DFT results

Within HSE06, triclinic MgV₈(PO₄)₁₂ (P1, No. 1) is found to have a computed lowest direct bandgap of 2.10 eV.